Simulation summary

Task: estimate the LAK on r²SCAN geometries result for anatase TiO2 (I41/amd) with Cl/(Cl+O) = 3.12% (1.8×10²¹ cm⁻³) (periodic array of neutral dopants, at the undoped r2SCAN lattice, site symmetry m, no spin-orbit coupling) (remark: not checked against measurements).
Answer: zone-folding-corrected Fermi velocity ratio v_F(doped)/v_F(undoped band) 0.82, spectral weight of the unfolded band at the Fermi surface 86 %, proportion of the band's wavefunction weight on Cl sites at E = E_F 0.3 % and site-projected band weight at the Fermi surface (replaced atom, before doping) 0.1 %

Task: estimate the HSE06 on r²SCAN geometries result for InAlP2 (P-4m2) with Cd on 6.25% of the Al sites (6.8×10²⁰ cm⁻³) (ordered alloy, periodic array of neutral dopants, at the undoped r2SCAN lattice, no spin-orbit coupling) (remark: not checked against measurements).
Answer: zone-folding-corrected Fermi velocity ratio v_F(doped)/v_F(undoped band) 0.96, spectral weight of the unfolded band at the Fermi surface 74 %, proportion of the band's wavefunction weight on Cd sites at E = E_F 3.9 % and site-projected band weight at the Fermi surface (replaced atom, before doping) 0.4 %

Task: estimate the LAK on r²SCAN+rVV10 geometries result for 2H-phase MoS2 (P63/mmc) with 1.56% N-for-S substitution (dopant concentration 5.8×10²⁰ cm⁻³) (bulk layered crystal, periodic array of neutral dopants, at the undoped r2SCAN+rVV10 lattice, no spin-orbit coupling) (remark: not checked against measurements; the mass is rough, as the band is strongly mixed).
Answer: zone-folding-corrected Fermi velocity ratio v_F(doped)/v_F(undoped band) 0.83

Task: estimate the LAK on r²SCAN+rVV10 geometries result for 2H-phase WS2 (P63/mmc) with 2.08% Ge-for-S substitution (dopant concentration 7.7×10²⁰ cm⁻³) (bulk layered crystal, periodic array of neutral dopants, at the undoped r2SCAN+rVV10 lattice, site symmetry 3m, no spin-orbit coupling) (remark: not checked against measurements; another form is close in energy, and other methods may prefer it).
Answer: unfolded valence-band dispersion velocity relative to the undoped valence band, at the energy where one hole per dopant would be accommodated 0.90, spectral weight remaining in the unfolded VB where the Fermi level would lie for one hole per dopant 79 %, percentage of valence-band character on Ge at the hole Fermi level for one hole per dopant 7.5 % and share of the band on the replaced atom before doping, valence band, at the level that one hole per dopant would reach 0.7 %

Task: estimate the TASK on r²SCAN geometries result for BP (F-43m) with Ge on 3.12% of the B sites (1.3×10²¹ cm⁻³) (periodic array of neutral dopants, at the undoped r2SCAN lattice, no spin-orbit coupling) (remark: not checked against measurements).
Answer: zone-folding-corrected Fermi velocity ratio v_F(doped)/v_F(undoped band) 1.01, spectral weight of the unfolded band at the Fermi surface 81 %, proportion of the band's wavefunction weight on Ge sites at E = E_F 6.3 % and site-projected band weight at the Fermi surface (replaced atom, before doping) 1.2 %

Q: What does r2SCAN meta-GGA give for the F-43m GaAs host with chlorine incorporated at 3.12% of the arsenic lattice positions (6.9×10²⁰ cm⁻³) (periodic array of neutral dopants, at the undoped r2SCAN lattice, site symmetry mm2, no spin-orbit coupling) (remark: not checked against measurements)?
A: The CB group velocity divided by that of the pristine host, corrected for supercell folding and taken at the level one electron per impurity atom would reach is 0.81, the unfolded CB spectral weight at E_F assuming 1 e⁻ per dopant is 64 %, the Cl character of the conduction band at the Fermi level corresponding to one electron per dopant is 1.7 % and the projection of the pristine host conduction band onto the atom the dopant replaces, at the Fermi energy assuming one electron per dopant is 1.3 %.

Q: What does TASK on r²SCAN geometries give for Zn2SnO4 (P4122) with 25% of the Sn sites occupied by Ce (3.1×10²¹ cm⁻³) (periodic array of neutral dopants, at the undoped r2SCAN lattice, no spin-orbit coupling) (remark: not checked against measurements)?
A: The CB group velocity divided by that of the pristine host, corrected for supercell folding and taken at the level one electron per impurity atom would reach is 1.09, the unfolded CB spectral weight at E_F assuming 1 e⁻ per dopant is 83 %, the Ce character of the conduction band at the Fermi level corresponding to one electron per dopant is 1.4 % and the projection of the pristine host conduction band onto the atom the dopant replaces, at the Fermi energy assuming one electron per dopant is 6.4 %.

Task: estimate the LAK on r²SCAN geometries result for InSb (F-43m) with Cd on 3.12% of the In sites (4.5×10²⁰ cm⁻³) (periodic array of neutral dopants, at the undoped r2SCAN+rVV10 lattice, no spin-orbit coupling) (remark: not checked against measurements).
Answer: zone-folding-corrected Fermi velocity ratio v_F(doped)/v_F(undoped band) 0.99, spectral weight of the unfolded band at the Fermi surface 96 %, proportion of the band's wavefunction weight on Cd sites at E = E_F 1.6 % and site-projected band weight at the Fermi surface (replaced atom, before doping) 0.7 %

Q: What does LAK on r²SCAN geometries give for cubic SiC (3C, F-43m) doped with 7.6×10²⁰ cm⁻³ V (1.56% of the Si sites) (periodic array of neutral dopants, at the undoped r2SCAN lattice, site symmetry -42m, no spin-orbit coupling) (remark: not checked against measurements; another form is close in energy, and other methods may prefer it)?
A: The CB group velocity divided by that of the pristine host, corrected for supercell folding and taken at the level one electron per impurity atom would reach is 0.84, the unfolded CB spectral weight at E_F assuming 1 e⁻ per dopant is 82 %, the V character of the conduction band at the Fermi level corresponding to one electron per dopant is 18 % and the projection of the pristine host conduction band onto the atom the dopant replaces, at the Fermi energy assuming one electron per dopant is 1.2 %.

Q: What does HSE06 on r²SCAN geometries give for InN (P63mc) with Ge on 2.78% of the In sites (8.9×10²⁰ cm⁻³) (periodic array of neutral dopants, at the undoped r2SCAN lattice, no spin-orbit coupling) (remark: not checked against measurements)?
A: The zone-folding-corrected Fermi velocity ratio v_F(doped)/v_F(undoped band) is 1.01, the spectral weight of the unfolded band at the Fermi surface is 97 %, the proportion of the band's wavefunction weight on Ge sites at E = E_F is 1.1 % and the site-projected band weight at the Fermi surface (replaced atom, before doping) is 1.1 %.

Task: estimate the LAK on r²SCAN+rVV10 geometries result for 2H-MoS2 (P63/mmc) with P on 1.56% of the S sites (5.8×10²⁰ cm⁻³) (bulk layered crystal, periodic array of neutral dopants, at the undoped r2SCAN+rVV10 lattice, no spin-orbit coupling) (remark: not checked against measurements).
Answer: zone-folding-corrected Fermi velocity ratio v_F(doped)/v_F(undoped band) 0.95, spectral weight of the unfolded band at the Fermi surface 81 %, proportion of the band's wavefunction weight on P sites at E = E_F 5.1 % and site-projected band weight at the Fermi surface (replaced atom, before doping) 0.5 %

Q: What does HSE06 on r²SCAN geometries give for InAs (F-43m) with Cl on 3.12% of the As sites (5.6×10²⁰ cm⁻³) (periodic array of neutral dopants, at the undoped r2SCAN+rVV10 lattice, site symmetry mm2, no spin-orbit coupling) (remark: not checked against measurements; the host is distorted throughout the cell)?
A: The CB group velocity divided by that of the pristine host, corrected for supercell folding and taken at the level one electron per impurity atom would reach is 0.84, the unfolded CB spectral weight at E_F assuming 1 e⁻ per dopant is 77 %, the Cl character of the conduction band at the Fermi level corresponding to one electron per dopant is 0.4 % and the projection of the pristine host conduction band onto the atom the dopant replaces, at the Fermi energy assuming one electron per dopant is 1.1 %.

Q: What does r2SCAN meta-GGA give for InSb (F-43m) with Ge on 1.56% of the Sb sites (2.3×10²⁰ cm⁻³) (periodic array of neutral dopants, at the undoped r2SCAN+rVV10 lattice, no spin-orbit coupling) (remark: not checked against measurements)?
A: The zone-folding-corrected Fermi velocity ratio v_F(doped)/v_F(undoped band) is 0.99, the spectral weight of the unfolded band at the Fermi surface is 98 %, the proportion of the band's wavefunction weight on Ge sites at E = E_F is 1.6 % and the site-projected band weight at the Fermi surface (replaced atom, before doping) is 1.2 %.

Task: estimate the HSE06 on r²SCAN geometries result for CdTe (F-43m) with Al on 3.12% of the Cd sites (4.5×10²⁰ cm⁻³) (periodic array of neutral dopants, at the undoped r2SCAN+rVV10 lattice, no spin-orbit coupling) (remark: not checked against measurements).
Answer: zone-folding-corrected Fermi velocity ratio v_F(doped)/v_F(undoped band) 0.98, spectral weight of the unfolded band at the Fermi surface 92 %, proportion of the band's wavefunction weight on Al sites at E = E_F 4.6 % and site-projected band weight at the Fermi surface (replaced atom, before doping) 1.4 %

Q: What does HSE06 on r²SCAN geometries give for heavily Pb-doped Si3Ge (P-4m2) with 6.25% substitution on the Ge sublattice (7.5×10²⁰ cm⁻³) (ordered alloy, periodic array of neutral dopants, at the undoped r2SCAN lattice, no spin-orbit coupling) (remark: not checked against measurements)?
A: The CB group velocity divided by that of the pristine host, corrected for supercell folding and taken at the level one electron per impurity atom would reach is 1, the unfolded CB spectral weight at E_F assuming 1 e⁻ per dopant is 98 %, the Pb character of the conduction band at the Fermi level corresponding to one electron per dopant is 2.3 % and the projection of the pristine host conduction band onto the atom the dopant replaces, at the Fermi energy assuming one electron per dopant is 1.7 %.

Task: estimate the LAK on r²SCAN geometries result for Pmc21 MgZnO2 doped with 1.3×10^21 cm^-3 Mo on Zn sites (6.25% substitution) (ordered alloy, periodic array of neutral dopants, at the undoped r2SCAN lattice, site symmetry 1, no spin-orbit coupling) (remark: not checked against measurements; another form is close in energy, and other methods may prefer it; its carriers are neither clearly free nor bound).
Answer: CB group velocity divided by that of the pristine host, corrected for supercell folding and taken at the level one electron per impurity atom would reach 0.88, unfolded CB spectral weight at E_F assuming 1 e⁻ per dopant 84 %, Mo character of the conduction band at the Fermi level corresponding to one electron per dopant 13 % and projection of the pristine host conduction band onto the atom the dopant replaces, at the Fermi energy assuming one electron per dopant 2.0 %

Task: estimate the r2SCAN meta-GGA result for α-Ga2O3 (R-3c) with a 2.08% Cl fraction on the O sublattice (1.3×10²¹ cm⁻³) (periodic array of neutral dopants, at the undoped r2SCAN lattice, no spin-orbit coupling) (remark: not checked against measurements).
Answer: zone-folding-corrected Fermi velocity ratio v_F(doped)/v_F(undoped band) 0.99, spectral weight of the unfolded band at the Fermi surface 98 %, proportion of the band's wavefunction weight on Cl sites at E = E_F 1.0 % and site-projected band weight at the Fermi surface (replaced atom, before doping) 1.0 %

Q: What does TASK on r²SCAN geometries give for the F-43m InP host with mercury incorporated at 3.12% of the indium lattice positions (6.1×10²⁰ cm⁻³) (periodic array of neutral dopants, at the undoped r2SCAN+rVV10 lattice, no spin-orbit coupling) (remark: not checked against measurements)?
A: The zone-folding-corrected Fermi velocity ratio v_F(doped)/v_F(undoped band) is 0.99, the spectral weight of the unfolded band at the Fermi surface is 85 %, the proportion of the band's wavefunction weight on Hg sites at E = E_F is 5.4 % and the site-projected band weight at the Fermi surface (replaced atom, before doping) is 0.8 %.

Task: estimate the TASK on r²SCAN geometries result for GaP (F-43m) with Cd on 1.56% of the Ga sites (3.9×10²⁰ cm⁻³) (periodic array of neutral dopants, at the undoped r2SCAN lattice, no spin-orbit coupling) (remark: not checked against measurements).
Answer: zone-folding-corrected Fermi velocity ratio v_F(doped)/v_F(undoped band) 0.91, spectral weight of the unfolded band at the Fermi surface 82 %, proportion of the band's wavefunction weight on Cd sites at E = E_F 3.7 % and site-projected band weight at the Fermi surface (replaced atom, before doping) 0.4 %

Q: What does TASK on r²SCAN geometries give for heavily Be-doped InAlP2 (P-4m2) with 6.25% substitution on the Al sublattice (6.8×10²⁰ cm⁻³) (ordered alloy, periodic array of neutral dopants, at the undoped r2SCAN lattice, no spin-orbit coupling) (remark: not checked against measurements)?
A: The zone-folding-corrected Fermi velocity ratio v_F(doped)/v_F(undoped band) is 0.98, the spectral weight of the unfolded band at the Fermi surface is 97 %, the proportion of the band's wavefunction weight on Be sites at E = E_F is 0.6 % and the site-projected band weight at the Fermi surface (replaced atom, before doping) is 0.3 %.

Q: What does LAK on r²SCAN geometries give for Ge-substituted BP (F-43m, B-site dopant fraction 6.25%, dopant concentration 2.7×10²¹ cm⁻³) (periodic array of neutral dopants, at the undoped r2SCAN lattice, no spin-orbit coupling) (remark: not checked against measurements)?
A: The zone-folding-corrected Fermi velocity ratio v_F(doped)/v_F(undoped band) is 1.02, the spectral weight of the unfolded band at the Fermi surface is 88 %, the proportion of the band's wavefunction weight on Ge sites at E = E_F is 8.1 % and the site-projected band weight at the Fermi surface (replaced atom, before doping) is 2.3 %.

Task: estimate the LAK on r²SCAN geometries result for the F-43m InSb host with phosphorus incorporated at 3.12% of the antimony lattice positions (4.5×10²⁰ cm⁻³) (periodic array of neutral dopants, at the undoped r2SCAN+rVV10 lattice, no spin-orbit coupling) (remark: not checked against measurements).
Answer: CB group velocity divided by that of the pristine host, corrected for supercell folding and taken at the level one electron per impurity atom would reach 0.98, unfolded CB spectral weight at E_F assuming 1 e⁻ per dopant 98 %, P character of the conduction band at the Fermi level corresponding to one electron per dopant 2.5 % and projection of the pristine host conduction band onto the atom the dopant replaces, at the Fermi energy assuming one electron per dopant 1.5 %

Q: What does TASK on r²SCAN geometries give for Ge-doped cubic BN (F-43m) with 6.25% of the B sites substituted (5.3×10²¹ cm⁻³) (periodic array of neutral dopants, at the undoped r2SCAN lattice, no spin-orbit coupling) (remark: not checked against measurements)?
A: The zone-folding-corrected Fermi velocity ratio v_F(doped)/v_F(undoped band) is 1, the spectral weight of the unfolded band at the Fermi surface is 93 %, the proportion of the band's wavefunction weight on Ge sites at E = E_F is 14 % and the site-projected band weight at the Fermi surface (replaced atom, before doping) is 4.1 %.

Q: What does TASK on r²SCAN geometries give for the F-43m CdTe host with chlorine incorporated at 1.56% of the tellurium lattice positions (2.3×10²⁰ cm⁻³) (periodic array of neutral dopants, at the undoped r2SCAN+rVV10 lattice, no spin-orbit coupling) (remark: not checked against measurements)?
A: The zone-folding-corrected Fermi velocity ratio v_F(doped)/v_F(undoped band) is 0.96, the spectral weight of the unfolded band at the Fermi surface is 84 %, the proportion of the band's wavefunction weight on Cl sites at E = E_F is 1.5 % and the site-projected band weight at the Fermi surface (replaced atom, before doping) is 0.8 %.